First-principles data

Q: What does GFN1-xTB (tight binding) give for 3C-SiC [F-43m] (-1% uniaxial strain along [001]) (remark: doubtful: the result may have an error that comes from the set-up or the analysis)?
A: The average electron effective mass is 0.43 m₀.
When unstrained SiC (zincblende, F-43m) is measured, the electron mass is 0.31 m_e.